First-principles data

intermetallic IrNi3CuAl5 (P4mm); PBEsol; volume: 12.3 Å³/atom
vanadium dioxide (VO2) (I4/m), (101)-oriented surface, 8.1 Å slab; HSE06 (remark: doubtful: it includes the strain energy of another functional's geometry); surface energy: 0.57 J/m2
hexagonal H3LaO3, (0001)-oriented surface, 5.7 Å slab; MS1; electron affinity: 1.09 eV
InAu2Sb (Pmmn), (100) surface, 8.7 Å film; r²SCAN; work function: 4.47 eV
zinc-blende AlAs (F-43m), (110) surface, 10.0 Å film; PBEsol+SOC (remark: doubtful: it includes the strain energy of another functional's geometry); surface energy: 0.82 J/m2
ordered SnS0.75SeTe0.25 (R3m), neutral interstitial Se, 24-atom supercell; PBEsol; density of states within about 0.4 eV of the Fermi level: 0.244 states/eV per atom
ordered AgAl0.5Ga0.5Se2 (Pc); r2SCAN+SOC; mean electron mass: 0.14 m_e
Cs2RbScF6, (110) film, about 13 Å thick (on the ordered crystal's own axes), with Br for the outermost F; r²SCAN; calculated smallest direct gap: 2.830 eV
Ti5Te4 (I4/m), (101) surface, 3.4 Å film; HSE06; calculated smallest direct gap: 0.696 eV
intermetallic Mg3La3IrPd2 (P-62m), (10-10)-oriented surface, 6.5 Å slab; PBEsol; surface energy: 1.04 J/m2
intermetallic Ti4Al5 (I4/mmm); HISS; density of states within about 0.2 eV of the Fermi level: 0.528 states/eV per atom
AuSbSrTe3 (P2_1/m), (010)-oriented surface, 4.4 Å slab; HSE06; electron affinity: 3.94 eV